Calculated properties

B-for-Si substitution at a Si dangling bond whose Si is back-bonded to two C and one N, near the nitrided SiO2/4H-SiC(11-20) interface, distance 0.7 Å from interface 1 into 4H-SiC by HSE06 hybrid DFT (remark: one site in one model; this method missed its lab check) => A_iso(11B) of the atom with the highest spin population, q = -1 37.1 MHz
a-Al2O3 (7.2 OH/nm²), C atom (in C11H24N3Zr; bonded to H, 2 C and Zr; one of 5 alike) of reacted ZrCp(NMe2)3 (turned into C11H24N3Zr (with H from the slab, on O)), coverage = 0.45/nm2 by r2SCAN ΔSCF on r2SCAN+rVV10 geometries (remark: not checked against measurements; one small patch, and a learned potential made the glass; the surface is metastable, as it has a lower form; other products may be lower) => shift in C 1s binding energy relative to the C with H, 2 C and Zr neighbours in gaseous ZrCp(NMe2)3 0.53 eV, initial-state part of the C 1s shift (relative to C bonded to H, 2 C and Zr in gaseous ZrCp(NMe2)3) 1.06 eV, final-state (screening) part of the C 1s shift (relative to C bonded to H, 2 C and Zr in gaseous ZrCp(NMe2)3) -0.53 eV
gaseous TiH2Br2 by ωB97X-D3(BJ) => magnitude of the dipole moment 0.24 D
amorphous Ga-Zn-O with Ga:Zn = 2:1, Ga atom (neighbours O at 1.83, 1.83, 1.85 and 1.88 Å; nearest metal Ga at 2.88 Å; 1.93 Å from the defect) at an O vacancy (charge +2; the missing O was bonded to 2 Ga and 1 Zn; nearest metals Ga at 1.9 Å, Ga at 2.2 Å, Zn at 2.5 Å, Ga at 3.4 Å and Ga at 3.5 Å) by HSE06 ΔSCF on r2SCAN geometries (remark: not checked against measurements; a learned potential made the glass; without the cell's charged background, about 0.2 eV higher per unit of positive charge) => core-electron binding energy shift ΔCEBE of Ga 2p from the Ga mean in the defect-free film 0.62 eV
Al2SbAs [P-4m2], H on As's site, an ordered alloy by r2SCAN+rVV10 => Bader charge of the H atom in charge state +2 -0.81 e, Bader charge of the H atom in charge state 0 -0.84 e, Bader charge of the H atom in charge state -1 -0.83 e
titanium trialuminide [No. 139], argon diffusing interstitially, Ar on the Al site with that Al atom displaced, fastest direction, in the (001) plane, 1 bar Ar, dilute limit, no compound formation by r2SCAN + harmonic transition-state theory (remark: not checked against measurements; the lowest interstitial has a host atom off its site, which may take a high barrier to reach; in the undisturbed crystal it would dissolve less, bind to vacancies much more strongly and perhaps move faster; one saddle of the network is mostly a move of host atoms, with an assumed prefactor; reaching this path from the most stable site may cost more) => log₁₀ of the permeability Φ (atoms m⁻¹ s⁻¹) at 100 °C -116.9, log₁₀ of the permeability Φ (atoms m⁻¹ s⁻¹) at 400 °C -57.8, log₁₀ of the permeability Φ (atoms m⁻¹ s⁻¹) at 800 °C -30.3
Ru [Fm-3m], in tension along [211], other stresses relaxed by RPBE => tensile stress (true) at 1% extension 4.43 GPa, tensile stress (true) at 2.5% extension 10.5 GPa, tensile stress (true) at 5% extension 19.5 GPa
the reaction AlH3(N(CH3)3)* → AlH3* + N(CH3)3* on Al-terminated γ-TiAl(110) precovered with 3.7 N(CH3)2 per nm², 1.37 nm² cell by harmonic transition-state theory on r2SCAN+rVV10//rev-vdW-DF2 (remark: the same calculation in rev-vdW-DF2 missed its lab check on clean surfaces' barriers; the layer rearranges into a higher form than its reference, and a lower one may exist; an adsorbed state may be short-lived; the barrier may be far too high, as the path may not begin at the reactant's lowest pose; the barrier may be far too high, as the top wasn't joined to the reactant; no saddle, as the path falls straight to the products; the slab's lower magnetic state isn't used; may be too fast, as any rise to the separated fragments isn't counted) => log10 k_fwd (s⁻¹) at 200 °C 5.3, log10 k_fwd (s⁻¹) at 300 °C 6.6, log10 k_fwd (s⁻¹) at 400 °C 7.5